With r2SCAN, we obtain for ZrTiAg (space group P4/mmm) (on the lattice of ZrTiCu) an average nearest-neighbour interatomic distance of 2.808 Å and a mean first-shell distance ⟨R⟩ for the Ag site of 2.879 Å.
With r2SCAN, we obtain for Sr$_2$IrCuN$_2$ (space group Pmmm) (on the lattice of Ca2IrCuN2) an average nearest-neighbour interatomic distance of 2.073 Å and an average distance from the Sr site to its 4 nearest neighbors of 2.543 Å.
With r2SCAN, we obtain for TaMoAuPt (space group Pmmm) (on the lattice of TaMoRhPt) an average nearest-neighbour interatomic distance of 2.769 Å and an average distance from the Au site to its 12 nearest neighbors of 2.787 Å.
Calculations on V$_2$NbSb (space group Ama2) (on the lattice of Ti2NbSb) with r2SCAN yield an average nearest-neighbour interatomic distance of 2.679 Å and an average distance from the V site to its 14 nearest neighbors of 3.041 Å.
With r2SCAN, we obtain for Ba3Sc4O9 (space group R3) (on the lattice of Ba3Lu4O9) an average nearest-neighbour interatomic distance of 2.265 Å and an average distance from the Sc site to its 6 nearest neighbors of 2.212 Å.
With r2SCAN, we obtain for Ti$_3$AlN$_2$ MAX phase (on the lattice of Ti3GaN2) an average nearest-neighbour interatomic distance of 2.193 Å and an average distance from the Al site to its 12 nearest neighbors of 2.891 Å.
Calculations on RbAgO2 (space group Pmmm) (on the lattice of KAgO2) with HSE06 yield an average nearest-neighbour interatomic distance of 2.205 Å and an average distance from the Rb site to its 10 nearest neighbors of 2.894 Å.
With r2SCAN, we obtain for gamma′-TaCo$_3$ (+1.5% biaxial strain in the (001) plane, other dimensions held) an average nearest-neighbour interatomic distance of 2.565 Å, a distance from cobalt to the closest atom in its first coordination shell of 2.565 Å and a maximum first-shell bond length around cobalt of 2.584 Å.